r2SCAN+rVV10 gives Rb2HgF4 (Cmce) a formation energy per atom of -2.41 eV atom⁻¹. r²SCAN predicts that HfCu4Ag (F-43m) has an elastic shear modulus of 73 GPa and a Young's modulus E of 190 GPa.